DFT results

LuOs2Al10 [Cmcm, orthorhombic] by r²SCAN (remark: metallic, and in good metals electrons carry most of the heat) -> K/μ 1.67, longitudinal elastic wave velocity (v_l) 6.00 km/s, transverse elastic wave velocity v_t 3.46 km/s, average speed of sound 3.84 km/s, Debye temperature θ_D 454 K, κ_ph,min 1.1 W/mK
Eu3GaO6 [Cmc2_1, orthorhombic] by r²SCAN -> K/μ 2.29, longitudinal elastic wave velocity (v_l) 5.37 km/s, transverse elastic wave velocity v_t 2.82 km/s, average speed of sound 3.15 km/s, Debye temperature θ_D 389 K, κ_ph,min 1.0 W/mK
ZrPdZnAl [F-43m, cubic] by r²SCAN (remark: metallic, and in good metals electrons carry most of the heat) -> K/μ 3.93, longitudinal elastic wave velocity (v_l) 5.04 km/s, transverse elastic wave velocity v_t 2.20 km/s, average speed of sound 2.48 km/s, Debye temperature θ_D 291 K, κ_ph,min 0.81 W/mK
ordered Hg0.5Zn0.5S [R3m, rhombohedral] by r²SCAN -> K/μ 3.00, longitudinal elastic wave velocity (v_l) 3.97 km/s, transverse elastic wave velocity v_t 1.91 km/s, average speed of sound 2.14 km/s, Debye temperature θ_D 226 K, κ_ph,min 0.54 W/mK
TaRhTe4 [Pmn2_1, orthorhombic] by r2SCAN+rVV10 (remark: metallic, and in good metals electrons carry most of the heat) -> K/μ 2.01, longitudinal elastic wave velocity (v_l) 2.75 km/s, transverse elastic wave velocity v_t 1.50 km/s, average speed of sound 1.67 km/s, Debye temperature θ_D 167 K, κ_ph,min 0.36 W/mK
ordered Cs0.4Li0.6Br [C2/m, monoclinic] by r2SCAN+rVV10 -> K/μ 1.97, longitudinal elastic wave velocity (v_l) 2.85 km/s, transverse elastic wave velocity v_t 1.57 km/s, average speed of sound 1.75 km/s, Debye temperature θ_D 167 K, κ_ph,min 0.34 W/mK
ErPdTl [P-62m, hexagonal] by r²SCAN (remark: metallic, and in good metals electrons carry most of the heat) -> K/μ 3.06, longitudinal elastic wave velocity (v_l) 3.35 km/s, transverse elastic wave velocity v_t 1.60 km/s, average speed of sound 1.80 km/s, Debye temperature θ_D 193 K, κ_ph,min 0.47 W/mK
YAu3Al3 [P2_1/m, monoclinic] by r²SCAN (remark: metallic, and in good metals electrons carry most of the heat) -> K/μ 2.65, longitudinal elastic wave velocity (v_l) 4.10 km/s, transverse elastic wave velocity v_t 2.05 km/s, average speed of sound 2.30 km/s, Debye temperature θ_D 258 K, κ_ph,min 0.65 W/mK
Th2Al7 [Pbam, orthorhombic] by r²SCAN (remark: metallic, and in good metals electrons carry most of the heat) -> K/μ 1.48, longitudinal elastic wave velocity (v_l) 5.40 km/s, transverse elastic wave velocity v_t 3.22 km/s, average speed of sound 3.56 km/s, Debye temperature θ_D 386 K, κ_ph,min 0.87 W/mK
Sc4Ru3Ge [R-3m, rhombohedral] by r²SCAN (remark: metallic, and in good metals electrons carry most of the heat) -> K/μ 2.56, longitudinal elastic wave velocity (v_l) 5.54 km/s, transverse elastic wave velocity v_t 2.81 km/s, average speed of sound 3.15 km/s, Debye temperature θ_D 367 K, κ_ph,min 0.95 W/mK
Cu6GaO8 [Fm-3m, cubic] by r²SCAN -> K/μ 5.74, longitudinal elastic wave velocity (v_l) 6.04 km/s, transverse elastic wave velocity v_t 2.27 km/s, average speed of sound 2.58 km/s, Debye temperature θ_D 333 K, κ_ph,min 1.1 W/mK
YRu2Zn3 [P6/mmm] by r²SCAN (remark: metallic, and in good metals electrons carry most of the heat) -> K/μ 2.88, longitudinal elastic wave velocity (v_l) 4.93 km/s, transverse elastic wave velocity v_t 2.40 km/s, average speed of sound 2.70 km/s, Debye temperature θ_D 316 K, κ_ph,min 0.84 W/mK